Simulation summary

compound, symmetry, system, method, remark, result
IrVGe, No. 111, -, optB86b-vdW, doubtful: it includes the strain energy of another functional's geometry, ΔH_f -0.29 eV/atom
Pt2MnSc, No. 123, -, LDA, doubtful, magnetocrystalline anisotropy K per atom (K > 0 for an easy axis) 0.446 meV/atom; MAE density (easy axis if positive) 4.795 MJ/m³
ReSeTe, P63mc, -, rev-vdW-DF2, doubtful: it relaxed to a cell whose proportions differ from the given one's by over 8%, density of states N(E) averaged over approximately E_F ± 0.2 eV 0.971 states/eV per atom
Te2SeSO8, Cm, -1.6% uniaxial strain along [100], PBEsol, -, computed VBM–CBM gap 2.72 eV
Ga2B3N5, No. 8, under biaxial strain of +0.75% in the (010) plane, PBEsol, doubtful, reciprocal of the direction-averaged inverse hole effective mass 0.656 mₑ
gamma-titanium monoaluminide, -, -1% uniaxial deformation along [001], EAM (force field), -, average volume per atom 16.7 Å³ per atom
Hg6Sr2RaAs6, No. 162, -, PET-MAD-S 1.6 (machine-learned potential), -, stiffness matrix element C44 10.10 GPa; ν_VRH 0.332; polycrystalline longitudinal elastic wave velocity v_l 2.879 km s⁻¹; polycrystalline transverse sound velocity 1.445 km s⁻¹; Debye temperature from elastic constants 159.6 K
RuVHf2, No. 123, -, PBEsol, not the ground state, polycrystalline longitudinal elastic wave velocity v_l 4.594 km s⁻¹; polycrystalline transverse sound velocity 2.435 km s⁻¹; Debye temperature from elastic constants 316.6 K
CuNi7Sn8, P-3m1, -, r2SCAN, -, bulk modulus B 121 GPa
C10H6In2F4N4, C2/m, -, HSE06+D3, -, average volume per atom 12.9 Å³ per atom
Mo9TiTa2, No. 71, in the unit cell of Hf2TiMo9, HSEsol, -, density of states N(E) averaged over approximately E_F ± 0.4 eV 0.441 states/eV per atom
wurtzite BeO, P63mc, +1.8% shear strain between [11-20] and [1-100], WC, -, energy difference ΔE with respect to the unstrained lattice 1.065 meV/atom; τ 2.704 GPa